First-principles data

- CdHgBeTe₃ (cadmium mercury beryllium telluride) (space group No. 156), -0.75% [11̄00] uniaxial strain: RPBE electron effective mass 0.07 m_e
- AlB₃P₄ (space group No. 187): PBE+D3(BJ) electron effective mass 0.31 m_e
- InGaSe2, sheet: rSCAN electron effective mass 0.17 m_e
- PbCdS2 (space group Cm): PBEsol electron effective mass 0.71 m_e